Simulation summary

When SnPt2Pu2 (P4/mbm) is calculated with r²SCAN-L (remark: doubtful: it includes the strain energy of another functional's geometry), the ΔHf is -0.96 eV atom⁻¹.
When Li3PO4 (Pnma) is calculated with PET-OMAD-S (machine-learned potential), the lowest zone-centre optic mode frequency (negative when imaginary) is 88.06 cm-1.
When PbZn7O8 (P3m1) is calculated with r2SCAN, the volume is 12.8 Å^3/atom.
We ran SevenNet-l3i5 (machine-learned potential) on ScTiNi4Al2 (P-6m2) and found that its lowest zone-centre optic mode frequency (negative when imaginary) is 89.86 cm-1.